Computed values

In4BAlAs5P in Cm by DFT-PBE → heat of formation -0.11 eV/atom
TiRuSi2 in Pmn21 by MACE-MPA-0 (machine-learned potential) → heat of formation -0.60 eV/atom
InGaAl4N6 in No. 8 by SevenNet-l3i5 (machine-learned potential) → heat of formation -0.99 eV/atom
Cu3PAs in No. 25 by DFT-PBEsol → heat of formation 0.07 eV/atom
Rb2Pd3Se4 in Fddd by rev-vdW-DF2 → heat of formation -0.67 eV/atom
Sn2SeTe3 in No. 156 by rev-vdW-DF2 (remark: doubtful: it includes the strain energy of another functional's geometry) → heat of formation -0.05 eV/atom
AuPdSi2 in No. 63 by optB88-vdW → heat of formation 0.04 eV/atom
TiWRh3Co3 in No. 115 by SevenNet-0 (machine-learned potential) → heat of formation -0.31 eV/atom
Mo2Se3Te in No. 164 by r²SCAN+rVV10 (remark: doubtful: it includes the strain energy of another functional's geometry) → heat of formation -0.61 eV/atom
SrInCoO4 in No. 174 by PBE+U → heat of formation -1.99 eV/atom
Al3GaAs4 in No. 156 by PBE+rVV10L (remark: doubtful: it includes the strain energy of another functional's geometry) → heat of formation -0.41 eV/atom
LaRh2Ge2 in No. 139 by DFT (LDA) → heat of formation -0.93 eV/atom
MoPt in Pmma by TPSS (remark: doubtful: it includes the strain energy of another functional's geometry) → heat of formation -0.33 eV/atom
TaNbCN in Cm, Cm order with 62% unlike pairs by PET-OMat-S (machine-learned potential) → heat of formation -0.76 eV/atom
TiNbNi3Al3 in R3m by DFT-PBEsol → heat of formation -0.45 eV/atom
TiVO4 in No. 119, started as F222 by DFT-r2SCAN (remark: doubtful: it includes the strain energy of another functional's geometry) → heat of formation -2.92 eV/atom